Sn2SeSTe2, nanosheet by DFT (PBE) => mean nearest-neighbor separation 2.750 Å, thickness excluding van der Waals radii 3.646 Å, a 7.857 Å, cell length b 7.906 Å, mean Se–neighbor distance (3 nearest neighbors) 2.749 Å, mean S–neighbor distance (3 nearest neighbors) 2.632 Å